Computed values

At the HSE12 level, Hg substituting for Zn in Y4CuZn2Ga in R-3m (1 in 8) shows a density of states within about 0.4 eV of the Fermi energy of 0.552 states/eV per atom.

According to optPBE-vdW, the point defect Zn_Ta in A15 Ta3Sn (1-in-24 replacement) has a density of states within about 0.4 eV of the Fermi energy of 0.845 states/eV per atom.

According to r²SCAN+D3(BJ), yttrium bromide in R-3 has an electron effective mass of 1.63 m_0.

At the r2SCAN meta-GGA level, Y2AuZn7 in C222 (remark: doubtful: the k-mesh, or the interpolation on it, may be too coarse) shows an a-axis lattice constant of 5.850 angstrom, a length of lattice vector b of 5.876 angstrom and a c of 10.49 angstrom.

According to HSE06 hybrid DFT, the (010) surface of Hf2TaMoSi2 in Pmc21 (16.5 Å film) has a WF of 4.02 eV.

According to r2SCAN meta-GGA, the point defect Rh_Al in NiAs-type aluminum phosphide (1-in-24 replacement) has an a-axis lattice constant of 3.602 angstrom, a c of 5.666 angstrom, an average bond length at the dopant site (6 nearest neighbors) of 2.471 angstrom and a lattice volume change on a per-atom basis of -0.472 %.

At the r2SCAN meta-GGA level, the (001) facet of Sc2InN in Cmcm (11.2-Å-thick slab) shows a computed band gap of 0.00 eV.

At the optPBE-vdW level, the point defect Mg_Y× in MgLa2Y in C2/m (32-atom host supercell) shows a density of states within about 0.4 eV of the Fermi energy of 1.311 states/eV per atom.

According to SCAN, the (010) surface of GaBiO4 in Cmmm (10.1 Å film) has an electron affinity of 7.53 eV.

At the GGA-PBEsol level, Au substituting for Si in akimotoite (MgSiO3) in R-3 (25% Au) shows a total magnetic moment per cell of 1 Bohr magnetons and a highest spin moment of any atom of 0.357 Bohr magnetons.

According to PBEsol+D3(BJ), the point defect Te_Sn× (next to 3 S and 3 Se) in Sn4S3Se4Te in R3m (24-atom host supercell) has a computed energy separation between the highest filled and lowest empty states of 0.025 eV.

At the MS0 level, Lu substituting for Ta in α-Ta2C in P-3m1 (1 in 18) (remark: doubtful: it includes the strain energy of another functional's geometry) shows an energy of substitution of 1.27 eV.

According to HSE06 hybrid DFT, the point defect Zn_Ti× (site 3 of 3) in Ti5Ru4Zn in P4/mmm (vs. pure elements, 40 atoms/cell) (remark: doubtful: it includes the strain energy of another functional's geometry) has a formation enthalpy of 0.96 eV.

According to r2SCAN meta-GGA, the (11-20) surface of FeCo4Ni3 in R3m (4.9 Å film) has a γ_surf of 2.49 J m⁻².

According to HSE06 hybrid DFT, Ba2Sr2Bi2S in I4/mmm has a ρ_calc of 5.307 g/cc, an average nearest-neighbor distance of 3.124 angstrom, an a-axis lattice constant of 5.538 angstrom, a c of 18.36 angstrom, an average distance between Sr and its 2 nearest neighbours of 2.769 angstrom and an average distance between Ba and its 2 nearest neighbours of 3.390 angstrom.

At the GGA-PBEsol level, KNa3Ag2SbBi in Pm shows a B0 of 24 GPa.